First-principles data

loss of the CH3C(CH2)CH3 ligand from Ni(CH3C(CH2)CH3)* to give Ni* + CH3C(CH2)CH3* on the Al termination of NiAl(100) by rev-vdW-DF2 (remark: the barrier may be too low, as DFT didn't follow the whole path) -> d(Ni–C) at the transition state for the bond being cleaved 3.48 angstrom, imaginary frequency of the transition state (magnitude, rigid slab) 144 cm⁻¹, net Bader charge of the adsorbate at the transition state -3.14 e, zero-point energy correction to the forward activation energy -0.09 eV